Task: estimate the CCSD(T)//ωB97X-D3(BJ) result for the gas-phase dissociative ionization e⁻ + AlCl2(dmp) → AlCl2⁺ + dmp + 2 e⁻ (dmp: 3-dimethylaminopropyl) (remark: not checked against measurements).
Answer: 0 K thermochemical threshold energy 12.67 eV

Q: What does PBEsol on r2SCAN geometries give for one impact of a neutral 50 eV Ar atom on amorphous Al2O3 with fluorine, reconstructed (normal incidence, aimed at a point 0.1 Å from the middle of the widest gap between the top atoms, trajectory passing 0.39 Å from Al 1.4 Å below the top and 1.55 Å from O 0.9 Å below the top, slab at 0 K, at peak force on the projectile) (remark: not checked against measurements; one trajectory, not a mean; a learned potential made the glass)?
A: The relative potential energy (reference: substrate at rest, projectile far from the surface) is 24.55 eV.

Q: What does hybrid DFT (HSE06) give for a nitrogen dangling bond with two Si neighbours and one Ga neighbour plus an added F atom, near the interface of Si3N4 grown on the polar faces of Al0.25Ga0.75N (Al0.25Ga0.75N(0001) metal face/a-Si3N4 interface 1, 1.4 Å into the Si3N4) (remark: one site in one model)?
A: The net spin moment of the cell at charge 0 is 0.00 μB, the d_min of the F atom (bond to N, q = 0) is 1.434 Å and the IAO atomic charge of F for the defect in charge state 0 is -0.21 e.

Task: estimate the HSE06 on r2SCAN geometries result for an O atom (bonded to 2 In and 2 Zn at 1.90 to 2.21 Å) in a-In-Zn-O (cation ratio In:Zn = 1:1) (non-defective cell, melt-quench realization 5) (remark: such values missed their lab check; a learned potential made the glass).
Answer: electric quadrupole coupling constant C_Q of the O-17 nucleus -1.34 MHz

Q: What does DFT (r2SCAN) give for the Zr–Zr complex (Zr_Hf–Zr_Hf) in baddeleyite-type HfO2 (charge 0, atom: O with 2 Zr at 2.15 to 2.25 Å and 2 Hf at 2.16 to 2.23 Å, 2.2 Å from the defect)?
A: The ground-state Bader charge of O is -1.36 e and the Δq_Bader(O) relative to the pristine bulk is -0.01 e.

Q: What does rev-vdW-DF2 give for Mo(CO)6/CH3-covered tetragonal MoSi2(112) (Si-terminated, 4.8 CH3/nm²) (A = 1.65 nm²)?
A: The molybdenum–carbon bond length in the adsorbate is 2.06 Å and the carbon–oxygen bond length in the adsorbate is 1.15 Å.

Task: estimate the DFT (r2SCAN) result for a Zn atom (bonded to 4 O; 3.44 Å from the defect) at an O vacancy holding one H (charge +1; as H on metal; the missing O was bonded to 1 In and 3 Zn; nearest metals Zn at 2.1 Å, Zn at 2.2 Å, Zn at 2.4 Å, In at 2.4 Å and Zn at 3.1 Å) in amorphous In-Zn oxide (In:Zn = 1:5) (remark: not checked against measurements; a learned potential made the glass; without the cell's charged background, about 0.2 eV higher per unit of positive charge; with the core hole its sign may differ).
Answer: initial-state ΔBE(Zn 1s) vs. the Zn mean in the defect-free film 0.13 eV and initial-state ΔBE(Zn 1s) vs. the same atom without the defect 0.41 eV

Q: What does hybrid DFT (HSE06) give for a Pb-for-Ga substitution (Pb_Ga) in beta-Ga2O3 in C2/m (gallium site having 6 oxygen neighbours, mean distance 2.00 Å, excess of spin-up over spin-down worth 0 μB at charge +1 and 1 μB at charge 0) (remark: one charge is never the lowest (negative U); the host also self-traps holes; such values missed their lab check)?
A: The emission bandwidth at 0 K for hole capture by a center of charge 0 is 0.56 eV.

Q: What does hybrid DFT (HSE06) give for interstitial B near the Si(001)/Si4O5N2 interface (0.5 Å into the amorphous Si4O5N2 from interface 2, bonded to 1 O + 2 Si at charge +1, bonded to 1 N + 1 O + 1 Si at charge -1) (remark: one site in one model)?
A: The net spin moment of the cell at charge -1 is 0.00 μB, the d_min of the B atom (bond to O, q = -1) is 1.335 Å and the IAO atomic charge of B for the defect in charge state -1 is 0.12 e.

Task: estimate the DD-PBE0 on HSE06 geometries result for the Au–S complex (Au_Si–S_Si) in Si-I (charge 0, spin 1/2, about Cs symmetry, nucleus: Si with 4 Si at 2.36 to 2.37 Å, 3.8 Å from the atom with the most spin, mean of 2 alike) (remark: the isotropic part lacks core polarization).
Answer: ²⁹Si Fermi contact term -24.4 MHz and ²⁹Si anisotropic hyperfine parameter b (with A∥ = a + 2b) -3.80 MHz

Q: What does r2SCAN+rVV10 give for rutile-structured TiO2 with Ti-site co-substitution of 4 Zn and 8 Ta per 12-f.u. supercell (most stable configuration found, cell and ions fully relaxed, P42/mnm symmetry) (remark: not checked against measurements)?
A: The O weight at the valence band maximum (VBM) is 1, the tantalum character of the conduction-band-edge states is 0.72, the zinc character of the conduction-band-edge states is 0.17 and the oxygen character of the conduction-band-edge states is 0.11.

Task: estimate the RPBE//rev-vdW-DF2 result for HCHO* dissociation to HCO* and H* on the PhEt-covered Ru(0001) surface (1.3 PhEt/nm²) (1.59 nm² cell, PhEt: ethylbenzene) (remark: any barrier to entering the layer is left out).
Answer: energy of the activated complex relative to the reactant in the gas phase -0.43 eV

Q: What does DFT (r2SCAN) give for Sn_i migration in TiTaN2 in I41/amd (chemically ordered alloy)?
A: The QTAIM charge of Sn in the ground-state configuration is -0.78 e, the μ(Sn) in the lowest-energy state is 0 μB, the relaxation volume in the lowest-energy state is 33.5 Å^3, the d_min(Sn-Ti) in the lowest-energy configuration is 2.43 Å, the d_min(Sn-Ta) in the lowest-energy configuration is 2.52 Å and the d_min(Sn-N) in the lowest-energy configuration is 2.57 Å.

Q: What does HSE06 on r2SCAN geometries give for a Ga atom (bonded to 4 O; 3.37 Å from the defect) at interstitial H (charge -1; as H on metal; nearest metals Ga at 1.6 Å, Zn at 2.2 Å, Zn at 2.8 Å, Ga at 2.9 Å and Ga at 3.0 Å) in a-Ga-Zn-O (cation ratio Ga:Zn = 5:1) (remark: such values missed their lab check; a learned potential made the glass; usually not the lowest form at this charge; the sign means little, as η is near 1)?
A: The C_Q(⁷¹Ga) is 11.2 MHz.

Q: What does r2SCAN ΔSCF on r2SCAN+rVV10 geometries give for a C atom (in C3H8N; bonded to 3 H and N) of the adsorbed product of the step Hf(NEtMe)4 → Hf(NEtMe)3* + NEtMe* on bare α-quartz SiO2(0001), closed by siloxane bridges (at a coverage of 0.70/nm²) (remark: its lab check passed, but had no case like this; the product may have lower forms)?
A: The C 1s binding energy (referenced to the vacuum level of the adsorbate-free surface, calibrated to one measured line) is 291.61 eV.

Task: estimate the TASK on r2SCAN+rVV10 geometries result for HfS2 (P-3m1) with As on 5.56% of the S sites (1.7×10²¹ cm⁻³) (bulk layered crystal, periodic array of neutral dopants, at the undoped r2SCAN+rVV10 lattice, no spin-orbit coupling) (remark: not checked against measurements; its carriers are neither clearly free nor bound; the valence band edge is ill-defined).
Answer: calculated mean energy of the second-lowest minority-spin impurity band in the gap above the valence band edge 0.51 eV, calculated bottom of the second-lowest minority-spin impurity band in the gap above the valence band edge 0.20 eV, calculated top of the second-lowest minority-spin impurity band in the gap above the valence band edge 0.87 eV, occupation of the second minority-spin in-gap impurity band counted up from the lowest 24 %, share of the second-lowest minority-spin impurity band in the gap residing on As 34 % and proportion of the second-lowest in-gap impurity band localised on the neighbours of As (minority spin) 21 %

Q: What does hybrid DFT (HSE06) give for the Sc–H complex (Sc_Hf–H_i) in HfZrO4 in Pc (M_tot = 1 μ_B at q = -1, M_tot = 0 μ_B at q = -2) (remark: one charge is never the lowest (negative U); the host also self-traps holes; such energies were too low in their lab check)?
A: The vertical emission energy for radiative capture of a hole by the defect in charge state -2 is 0.80 eV.

Task: estimate the hybrid DFT (HSE06) result for W on Ga's site with added H near the interface of amorphous Al2O3 on amorphous InGa3Zn2O8 (0.6 Å into the amorphous InGa3Zn2O8 from interface 1) (remark: one site in one model; includes a wider rearrangement of the stack; an unsure charge correction; the passivant doesn't stay bonded at the defect; its depth differs with its charge; not checked against measurements).
Answer: defect passivation energy, H2 molecule reference, mid-gap Fermi level of amorphous InGa3Zn2O8 (negative = energy released) -1.86 eV

Q: What does harmonic transition-state theory on RPBE//rev-vdW-DF2 give for the reaction Mo(CH2CHCH2)Cp(CO)2* + H* → Mo(CH2CHCH2)(CO)2* + CpH* on Mo(111) (remark: the path may rise further; the barrier may be far too high, as the path may not begin at the reactant's lowest pose; only an estimate, as no saddle converged)?
A: The base-10 logarithm of the per-site forward rate constant in s⁻¹ at 200 °C and unit coverages is -4.4, the base-10 logarithm of the per-site forward rate constant in s⁻¹ at 300 °C and unit coverages is -1.3, the base-10 logarithm of the per-site forward rate constant in s⁻¹ at 400 °C and unit coverages is 0.8 and the lg(k_rev/s⁻¹) at 300 °C, site-normalised, unit coverages is -3.8.

Q: What does rev-vdW-DF2 give for the Zn_Si defect 0.7 Å beneath the Si/Ti-terminated (210) surface of TiSi (lattice parameters b < c < a) (remark: this method missed its lab check on pure metals; run without spin, though it may be magnetic)?
A: The ΔE_sub (Zn from Zn(s), Si to Si(s)) is 1.42 eV and the segregation energy ΔE_seg referenced to a like site 5.0 Å beneath the surface (negative values favour this site) is 0.24 eV.

Task: estimate the PBEsol + Landauer transport result for a Σ = 13 (510)[001] symmetrical tilt grain boundary decorated with phosphorus in face-centred cubic Cu (sitting substitutionally on Cu positions, solute excess counted as 1.02 solute atoms per nm²) (remark: the same calculation in r2SCAN missed its lab check on pure metals' clean boundaries; may not be converged).
Answer: solute-induced increase in specific grain boundary resistance 0.087 fΩ m², RA 0.199 fΩ m², ⟨R⟩, average electron reflection probability 18.4 % and Landauer G/A 0.9245 ×10¹⁵ S/m²

Task: estimate the PBEsol on r2SCAN geometries result for Na in solid solution in IrSi in Pnma (element-rich limits at μi = μi(pure element) or where a vacancy formation energy reaches zero, other compounds neglected) (remark: not checked against measurements).
Answer: equilibrium Ea for interstitial diffusion from the ground-state site, Ir-rich 2.77 eV and equilibrium Ea for interstitial diffusion from the ground-state site, Si-rich 4.17 eV

Q: What does DFT (r2SCAN) give for an O atom (bonded to 3 Ga at 1.84 to 1.91 Å) (the highest in coupling of 3 such) in amorphous indium gallium zinc oxide with an atomic ratio of In:Ga:Zn = 1:4:1 (non-defective cell, melt-quench realization 4) (remark: such values missed their lab check; a learned potential made the glass)?
A: The electric quadrupole coupling constant C_Q of the O-17 nucleus is 6.41 MHz and the EFG asymmetry parameter η is 0.11.

Q: What does hybrid DFT (HSE06) give for indium substituting for silicon near the interface of amorphous SiO2 on amorphous InGaZnO4 (5.5 Å into the amorphous SiO2 from interface 1, at a site bonded to 4 O, Fermi level at the VBM of amorphous InGaZnO4, against tetragonal In and Si) (remark: one site in one model; a hybrid's energy for a metal is a doubtful reference; not checked against measurements)?
A: The ΔEf, charge state +1 is 7.48 eV, the ΔEf, charge state 0 is 8.19 eV and the ΔEf, charge state -1 is 9.12 eV.

Task: estimate the r2SCAN ΔSCF on r2SCAN+rVV10 geometries result for a Cl atom (in Cl4Mo; bonded to Mo, and to Ag of the surface; one of 3 alike) of the adsorbed product of the step MoCl5 → MoCl4* + Cl* on bare Ag(111) (coverage 0.87 per nm²) (remark: not checked against measurements; may be in another magnetic state; the product may have lower forms).
Answer: Cl 2p3/2 BE shift, initial-state part (adsorbate-free surface WF added, reference: Cl bonded to H in gas-phase HCl) -0.32 eV

Q: What does HSE06 on r2SCAN+rVV10 geometries give for yttrium and molybdenum co-doped tetragonal-phase ZrO2 (P42/nmc), at 6.25% and 3.12% of cation sites, respectively (unstressed, disorder represented by a single Zr29Y2MoO64 quasirandom cell) (remark: not checked against measurements)?
A: The HOMO offset relative to the polar orthorhombic Pca2_1 phase, with levels aligned at the anions is -0.17 eV and the conduction-band offset relative to the polar Pca21 phase (anion-aligned) is 0.40 eV.

Task: estimate the r2SCAN+rVV10 result for one N2 molecule in amorphous WO3 (at one cell's bottleneck, centred 2.89 Å from the nearest atom of the undisturbed glass, closest contact N to O 3.00 Å, at the transition state) (remark: a learned potential made the glass; its cells are open ones, with large voids; what the saddle joins is unconfirmed; a lower path may be missing; the top is approximate, as no saddle converged).
Answer: overall charge on the molecule by Bader partitioning 0.00 e, separation of the bonded atoms in the molecule 1.111 Å, maximum atomic displacement of the glass 0.12 Å and distortion energy of the glass matrix 0.01 eV

Q: What does dielectric-dependent r2SCAN hybrid on r2SCAN geometries give for Co on an interstitial site at the Shockley partial with a 30° angle between Burgers vector and dislocation line in Ge in Fd-3m (Burgers vector 1/6⟨112⟩, line along ⟨110⟩, glide plane (111), core structure: glide set, with its core atoms paired along the line, one defect per 16.1 Å of line) (remark: the same calculation in r2SCAN missed its lab check in Si; an electronic state is unsure)?
A: The binding energy to the dislocation in charge state +1 (positive = attractive) is 0.40 eV.

Task: estimate the hybrid DFT (HSE06) result for a Be-for-Pb substitution (Be_Pb) in B1 PbS.
Answer: closest beryllium–sulfur distance, charge state 0 2.03 Å and beryllium displacement from the lattice site in the 0 charge state 1.27 Å

Task: estimate the HSE06 on r2SCAN geometries result for a Zn atom (bonded to 4 O; 3.17 Å from the defect) at an O vacancy (charge +2; the missing O was bonded to 1 Ga and 3 Zn; nearest metals Ga at 2.1 Å, Zn at 2.3 Å, Zn at 2.4 Å, Zn at 2.5 Å and Zn at 3.2 Å) in a-Ga-Zn-O (cation ratio Ga:Zn = 1:2) (remark: such values missed their lab check; a learned potential made the glass).
Answer: electric quadrupole interaction constant C_Q(⁶⁷Zn) -17.4 MHz

Q: What does HISS give for a Pt-for-Zr substitution (Pt_Zr) in monoclinic ZrO2 (M_tot = 2 μ_B at q = +2, M_tot = 1 μ_B at q = +1) (remark: the same atoms are lower as another defect; the host itself traps this carrier about as well; this method missed its lab check)?
A: The (2+/+) thermodynamic transition level above the valence band edge is 0.58 eV and the (2+/+) thermodynamic transition level below the conduction band edge is 5.55 eV.

Q: What does r2SCAN-D4/SMD//B3LYP-D4 give for the Si–Ge oxidation reaction between HO2⁻ and the Si(OH)3–Ge(SiH3)3 molecular cluster model of SiGe in aqueous solution (3 additional explicit water molecules, 1 M etchant, stepwise oxidation, alternative to the lowest pathway found) (remark: this method missed its lab check; ωB97M-V's barriers for Ge and SiGe are far above those from measured etch rates)?
A: The Gibbs free energy barrier at 25 °C (largest rise from the reactants or any preceding minimum) is 36.1 kJ/mol.